DFT results

Within r2SCAN, BaCuGe in P6$_{3}$/mmc is found to have a modulus of rigidity (G) of 22 GPa and a Young's modulus of elasticity of 57 GPa.

Within r²SCAN+rVV10, K$_{2}$Na$_{2}$TlHg$_{2}$VS$_{8}$ in P2 is found to have a modulus of rigidity (G) of 11 GPa and a Young's modulus of elasticity of 29 GPa.

Within r²SCAN+D4, BiCdO$_{2}$Cl in P2$_{1}$/m is found to have a modulus of rigidity (G) of 20 GPa and a Young's modulus of elasticity of 55 GPa.

MgZnSbN3 in Cmc21 was studied in r²SCAN+rVV10, where its modulus of rigidity (G) equals 66 GPa and its Young's modulus of elasticity equals 172 GPa.

Within r2SCAN, KBaScMoO$_{6}$ in P6$_{3}$mc is found to have a modulus of rigidity (G) of 48 GPa and a Young's modulus of elasticity of 125 GPa.

LuScC in C2/m was studied in r2SCAN, where its modulus of rigidity (G) equals 45 GPa and its Young's modulus of elasticity equals 113 GPa.

Pd8GeS in P-4 was studied in r²SCAN+rVV10, where its modulus of rigidity (G) equals 37 GPa and its Young's modulus of elasticity equals 102 GPa.

Within r2SCAN, Ba$_{9}$Pd$_{6}$O$_{2}$ in R3 is found to have a modulus of rigidity (G) of 13 GPa and a Young's modulus of elasticity of 35 GPa.

Cs$_{3}$ZnF$_{5}$ in I4/mcm was studied in r2SCAN, where its modulus of rigidity (G) equals 12 GPa and its Young's modulus of elasticity equals 31 GPa.

HgIn2GaSnP5 in C2, #5 was studied in r²SCAN+rVV10, where its modulus of rigidity (G) equals 37 GPa and its Young's modulus of elasticity equals 95 GPa.

Co5Ni in P-62m was studied in r2SCAN, where its modulus of rigidity (G) equals 88 GPa and its Young's modulus of elasticity equals 234 GPa.

Within r2SCAN, HgMnTeO6 in Pna21 is found to have a modulus of rigidity (G) of 75 GPa and a Young's modulus of elasticity of 195 GPa.

Within r2SCAN, Zn2GaAlAs2S2 in Pm is found to have a modulus of rigidity (G) of 40 GPa and a Young's modulus of elasticity of 102 GPa.

NiCu4Zn in P-6 was studied in r2SCAN, where its modulus of rigidity (G) equals 56 GPa and its Young's modulus of elasticity equals 151 GPa.

Ta$_{4}$BC$_{3}$ in Cmcm was studied in r2SCAN, where its modulus of rigidity (G) equals 212 GPa and its Young's modulus of elasticity equals 522 GPa.

NiRu$_{8}$Zn$_{7}$Sb$_{8}$ in Fm$\bar{3}$m was studied in r²SCAN+rVV10, where its modulus of rigidity (G) equals 72 GPa and its Young's modulus of elasticity equals 184 GPa.